Computed values

Formula	Symmetry	System	Method	Remark	Orientationally averaged specific residual resistivity (dilute limit) [μΩ cm per at.%]
TiSi2	Fddd	interstitial B next to a vacancy of Ti, in a hole beside the vacant site, with a the shortest axis and c the longest	LAK + defect scattering theory	not checked against measurements; another form has nearly the same energy	34.3